Calculated properties

formula; space group; case; theory; volume [Å^3/atom]
LuSr2PO6; Fm-3m, No. 225; initially in the Fm-3m phase; DFT-HSE06; 11.7